Simulation summary

At the r²SCAN+U level, Ba₃MgFe₂O₉ in P3̄m1 shows a logarithmic volume derivative of the magnetic moment of 1.08 and a bulk modulus of elasticity of 119 GPa.
At the r2SCAN level, Ba8AgZn2 in C2/m shows a logarithmic volume derivative of the magnetic moment of 3.43 and a bulk modulus of elasticity of 11.8 GPa.
At the r2SCAN level, Sr₄Rh₃Zn in Pmm2 shows a logarithmic volume derivative of the magnetic moment of 1.17 and a bulk modulus of elasticity of 40.0 GPa.
According to r2SCAN, Ba₆PdAg in R3̄ has a logarithmic volume derivative of the magnetic moment of 0.11 and a bulk modulus of elasticity of 12.2 GPa.